fcc Cu Σ3(111)[1$\bar{1}$0] symmetrical tilt grain boundary with Ta solute, one solute atom per 0.66 nm²
functional: RPBE
remark: only its sign in r2SCAN was checked against measurements
Rice-Wang change in the work of separation per solute atom (negative if embrittling) (solute at its most stable site on either fracture surface): -0.01 eV

a-InGaZnO$_4$ cooled at a rate of 3 × 10¹² K/s, O atom (neighbours Zn at 1.88 Å (which has 4 O), Ga at 1.93 Å (5 O), Zn at 1.93 Å (4 O)), defect-free, quenched sample 3
functional: LAK ΔSCF on r2SCAN geometries
remark: not checked against measurements; a learned potential made the glass
core-level O 1s binding-energy shift (relative to its element's mean in the defect-free film): -0.45 eV

Ru(0001) (clean surface), reaction [CH3S]* + HfCl4 → Cl* + [CH3S]HfCl3 at a full inhibitor layer of methanethiol (bound by MeSH → CH3S* + ½ H2; 6.3 per nm²), 1.57 nm² cell
functional: r2SCAN+rVV10
remark: not checked against measurements; the separated products may be too high
reaction energy (from the separated reactants to the separated products): 1.03 eV

near-interface V_Ga, fully strained (pseudomorphic) Al$_{0.5}$Ga$_{0.5}$N on GaN(0001), 6.0 Å into the Al0.5Ga0.5N from interface 2, the N face, (000-1), of GaN against Al0.5Ga0.5N, at a site bonded to 4 N
functional: HISS
remark: one site in one model; the same calculation in HSE06 missed its lab check
transition level above valence band of GaN (0/-1): 1.46 eV
transition level above valence band of GaN (-1/-2): 1.99 eV

isolated neutral F–Tl atom pair, lowest electronic state found, the interaction energy over the bare nuclei's repulsion
functional: scalar-relativistic r2SCAN
remark: not checked against measurements; lacks spin-orbit coupling, which matters here
screening function (0.9 Å apart): 0.0117
screening function (1 Å apart): 0.00818
screening function (1.1 Å apart): 0.00558
screening function (1.2 Å apart): 0.00363
screening function (1.3 Å apart): 0.00216
screening function (1.4 Å apart): 0.00112

In-doped polar orthorhombic HfO$_2$ (Pca2₁) with In on 6.25% of cation sites and charge-compensating vacancies on 1.56% of O sites, stress-free, one quasi-random Hf30In2O63 cell, single domain, axis 1 the long one and 3 along the polarization as counted from fluorite
functional: DFT (r2SCAN)
remark: not checked against measurements
elastic constant C11: 371 GPa
elastic constant C22: 403 GPa
elastic constant C33: 406 GPa
elastic constant C23: 134 GPa
elastic constant C13: 112 GPa
elastic constant C12: 146 GPa

single Co dopant replacing a host atom 2.2 Å under the Ir(111) surface
functional: BEEF-vdW on rescaled rev-vdW-DF2 geometries
remark: the same calculation in rev-vdW-DF2 missed its lab check on pure metals; its moment differs between functionals, so its structure may too
substitution energy (Co taken from ferromagnetic solid Co, Ir returned to solid Ir): -0.05 eV
segregation energy (from the like site 4.4 Å deep, negative if this site is favored): -0.26 eV

4H-silicon carbide, (P$_{Si}$–N$_{C}$) defect complex, 4H polytype, charge 0, on the C site with 4 Si at 1.88 to 1.90 Å and the Si site with 4 C at 1.88 to 1.89 Å, atom: N with 3 Si at 1.78 Å, part of the defect
functional: HSE06 ΔSCF on r2SCAN geometries
remark: such values missed their lab check
core-level N 1s binding-energy shift (relative to N on C's site at charge +1): -1.92 eV

non-crystalline Ta$_2$O$_5$ with 4.7 surface OH groups per square nanometer, reaction O-H* + Hf(NMe2)4 → O-Hf(NMe2)3* + HNMe2 (Hf(NMe2)4 = tetrakis(dimethylamido)hafnium) at a full inhibitor layer of butanethiol (bound by BuSH + OH* → C4H9S* + H2O; 3.1 per nm²), less one molecule per cell,, 1.27 nm² cell, gas at 10 Pa
functional: transition-state theory on optB88-vdW//r2SCAN+rVV10
remark: not checked against measurements; an upper limit; one patch of a glass that a learned potential made; other bonds change too; the slab has a lower form; with estimated vibrations
Arrhenius activation energy of desorption of the gaseous product (250 °C): 1.66 eV
log10 of the rate constant of desorption of the gaseous product in s⁻¹ (250 °C): 2.3

the reaction CHCHC* → C2H2* + C* on Ni/Si-terminated NiSi(010) (axes b < a < c)
functional: rev-vdW-DF2
remark: this method missed its lab check; the barrier may be too low, as DFT didn't follow the whole path
activation barrier from the adsorbed reactant: 1.31 eV

NiCl$_2$(10$\bar{1}$4), reaction Ni(NMe3)* + NMe3(g) → Ni(NMe3)2* at a top Ni atom (originally bonded to 5 Cl), 1.44 nm² cell
functional: HSE06-D3(BJ)//r2SCAN+rVV10
remark: not checked against measurements
reaction energy of the ligand's uptake: 0.13 eV

calcium rhodium boride CaRh$_3$B$_2$ (P6/mmm, No. 191), r2SCAN structure
functional: r2SCAN + SOC + Boltzmann transport with a constant mean free path
remark: not checked against measurements
transverse orbital magnetoresistance Δρ/ρ (averaged over three axes, with field times mean free path at 100 T nm): 1.6 %
transverse orbital magnetoresistance Δρ/ρ (averaged over three axes, with field times mean free path at 1000 T nm): 47 %
longitudinal orbital magnetoresistance Δρ/ρ (averaged over three axes, with field times mean free path at 100 T nm): 0.30 %
longitudinal orbital magnetoresistance Δρ/ρ (averaged over three axes, with field times mean free path at 1000 T nm): 8.9 %

splitting of Al(CH$_3$)$_3$Cl* into Al(CH$_3$)$_2$Cl* and CH$_3$* on the Al$_3$Ti(110) surface with aluminum as the outermost layer
functional: rev-vdW-DF2
remark: this method missed its lab check
activation barrier from the adsorbed reactant: 0.31 eV

SiH$_2$N(C(CH$_3$)(NCH$_3$))(CH$_3$)* → SiHN(C(CH$_3$)(NCH$_3$))(CH$_3$)* + H* on the Si-terminated CoSi$_2$(111) surface
functional: rev-vdW-DF2
remark: this method missed its lab check
activation barrier from the adsorbed reactant: 0.66 eV

Y-doped polar orthorhombic Hf$_{0.5}$Zr$_{0.5}$O$_2$ (Pca2₁) with Y on 6.25% of cation sites and charge-compensating vacancies on 1.56% of O sites, stress-free, one quasi-random Hf15Zr15Y2O63 cell, lowest unconstrained path found for polarization reversal in 32 formula units
functional: DFT-PBEsol
remark: not checked against measurements
switching barrier: 38.3 meV per formula unit

W(110) (clean surface), reaction Ru(tmm)(CO)3 → C7H5O3Ru* + H* (by C-H scission; Ru(tmm)(CO)3 = tricarbonyl(trimethylenemethane)ruthenium) at a full inhibitor layer of (dimethylamino)trimethylsilane (bound by SiMe3(NMe2) → SiC5H14N* + ½ H2; 2.0 per nm²), less one molecule per cell,, 1.48 nm² cell
functional: rev-vdW-DF2//r2SCAN+rVV10
remark: not checked against measurements
transition-state energy (relative to the separated reactants): -4.21 eV
activation barrier (from the adsorbed state): 0.46 eV
shift of the transition-state energy by the inhibitor (inhibited less uninhibited surface, each at its best site): 0.79 eV
reaction energy (from the separated reactants to the adsorbed products): -5.17 eV